Calculated properties

bare Ru(0001) slab, surface Ru atom (bonded to 9 Ru, and to Mg of the adsorbate; 0.1 Å below the adsorbate-free surface's top heavy atom; one of 2 alike) beside intact adsorbed MgCp2, coverage = 0.99/nm2 by RPBE ΔSCF on r2SCAN+rVV10 geometries (remark: its lab check passed, but had no case like this; partly dissociated, with a bond stretched by over 18%) → Ru 3d5/2 XPS peak position on a Fermi-referenced binding-energy scale calibrated with one measured line 279.50 eV, Ru 3d5/2 core-level shift with respect to the substrate line -0.49 eV